Simulation summary

Within PBEsol+DMFT, monoclinic PdAgBr6 in No. 12 (+0.5% biaxial strain in the (001) plane) is found to have a largest lasting moment of a d shell in the paramagnet of 0.017 μB, a largest instantaneous moment of a d shell of 0.990 μB and a mass enhancement of the quasiparticles of 1.003.